Simulation summary

crystal; system; functional; remark; result
amorphous In-Ga-Zn oxide (In:Ga:Zn = 10:1:1); "17 O atoms (those within 4 Å of the defect) at an O vacancy holding one H (charge -1; as H on metal; the missing O was bonded to 4 In; nearest metals In at 1.7 Å, In at 1.9 Å, In at 2.6 Å, In at 2.6 Å and In at 4.0 Å)"; DFT-r2SCAN; "not checked against measurements; a learned potential made the glass; it may ionize in a larger cell; metals trap two of the electrons, and in HSE06 such forms are almost never as stable as charge +1; without the cell's charged background, about 0.2 eV higher per unit of positive charge"; average defect-induced change in the initial-state O 1s binding energy of the same atoms -0.13 eV
amorphous 2:1:3 indium-gallium-zinc oxide; "13 O atoms (those within 4 Å of the defect) at interstitial H (charge -1; as H on metal; nearest metals Zn at 1.6 Å, In at 1.9 Å, Zn at 2.4 Å, Zn at 2.5 Å and Ga at 2.9 Å)"; DFT-r2SCAN; "not checked against measurements; a learned potential made the glass; usually not the lowest form at this charge; without the cell's charged background, about 0.2 eV higher per unit of positive charge"; average defect-induced change in the initial-state O 1s binding energy of the same atoms -0.12 eV
amorphous GaZnO_x (Ga/Zn = 1/5); 78 O atoms, pristine, quenched model 7; DFT-r2SCAN; "not checked against measurements; a learned potential made the glass"; "mean initial-state ΔE_B(O 1s) for the 6 sites with 2 Ga + 1 Zn coordination (zero at the mean of all O sites) 0.18 eV; mean initial-state ΔE_B(O 1s) for the 11 sites with 1 Ga + 2 Zn coordination (zero at the mean of all O sites) -0.27 eV; mean initial-state ΔE_B(O 1s) for the 16 sites with 1 Ga + 3 Zn coordination (zero at the mean of all O sites) 0.29 eV; O 1s XPS binding energy shift from the all-O average (initial-state approximation, mean of the 4 sites coordinated to 3 Zn) -0.49 eV; O 1s XPS binding energy shift from the all-O average (initial-state approximation, mean of the 34 sites coordinated to 4 Zn) -0.04 eV; O 1s XPS binding energy shift from the all-O average (initial-state approximation, mean of the 3 sites coordinated to 5 Zn) -0.04 eV"
amorphous InGaO_x (In/Ga = 3/1); "12 O atoms (those within 4 Å of the defect) at an O vacancy (charge 0; the missing O was bonded to 2 In and 2 Ga; nearest metals Ga at 1.7 Å, In at 2.3 Å, Ga at 2.4 Å, In at 2.5 Å and Ga at 3.5 Å)"; DFT-r2SCAN; "not checked against measurements; a learned potential made the glass; the structure isn't a minimum in HSE06; it may ionize in a larger cell"; average defect-induced change in the initial-state O 1s binding energy of the same atoms 0.19 eV